Simulation summary

AgPt (P4/mmm)
functional: revPBE
cell volume per atom: 16.8 A^3/atom

VWS4 (P-6m2), neutral vanadium interstitial, 24-atom host supercell
functional: rev-vdW-DF2
spin polarisation near the Fermi level: 2.02 %
net magnetic moment of the simulation cell (spin only): 1.829 μB
maximum local spin moment: 1.652 μB

B2 RhFe
functional: DFT-r2SCAN
magnetization M: 2.19 μ_B/atom
experiment: saturation moment per atom 1.85 μB (CsCl-type, polycrystal, 52.0 at.% Rh; high-temperature ferromagnetic phase, extrapolated to 0 K, magnetization)

HfO2 (P42/nmc)
functional: DFT-r2SCAN
remark: doubtful
harmonic mean of the directional hole effective masses: 1.240 m_0

AlGa3O6 (R3), tin atom occupying a gallium lattice site (site 3 of 3), doped with 16.7% tin
functional: DFT-PBEsol
unit cell dimension a: 5.046 Å
c-axis lattice parameter: 13.57 Å
average bond length at the dopant site (6 nearest neighbors): 2.192 Å
volumetric strain based on volume per atom: 5.809 %

B2NP (P3m1)
functional: DFT-PBE
remark: doubtful: it includes the strain energy of another functional's geometry
ΔEf: -0.25 eV atom⁻¹

CoNiAl2 (C2/m), under +0.5% of biaxial strain in the (001) plane
functional: DFT-PBEsol
unit cell dimension a: 5.731 Å
unit cell dimension b: 11.54 Å
c-axis lattice parameter: 2.796 Å

CuSr2O3 (Immm), (100) slab, 5.3 Å thick film
functional: BLYP
electronic density of states near the Fermi level (within about 0.2 eV): 0.277 states/eV per atom

MoWNb2Se8 (Pmm2), neutral missing selenium atom (next to 2 Mo and 1 Nb), 24-atom host supercell
functional: r²SCAN+rVV10
electronic density of states near the Fermi level (within about 0.4 eV): 0.400 states/eV per atom

Al2NP (R3m), (11-20) slab, 5.2 Å thick film
functional: DFT-PBE
E_vac − E_VBM: 5.31 eV

ZrWS3Se (P3m1), Re substituting for W, 1 in 4
functional: rev-vdW-DF2
substitutional energy: 1.33 eV

FeNi, (110) slab, thickness ≈ 10 Å, Mn substituted for the outermost Fe
functional: WC
work function Φ: 4.13 eV

MoTiN2 (P-6m2), (11-20) slab, 7.2 Å thick film
functional: DFT (LDA)
remark: doubtful: it includes the strain energy of another functional's geometry
γ_surf: 3.23 J/m^2

Si2CGe (P3m1), nitrogen atom occupying a carbon lattice site (site 1 of 2), 1 out of 8
functional: DFT-PBE
electronic density of states near the Fermi level (within about 0.4 eV): 0.196 states/eV per atom

MgCaF4 (P4/mmm), silver atom occupying a calcium lattice site, 1 out of 4
functional: DFT-PBEsol
substitutional energy: 9.18 eV

SrBa2O3 (P-3m1), neutral copper at an interstitial site, 24-atom host supercell
functional: DFT-PBE
greatest distance moved by any host atom: 0.637 Å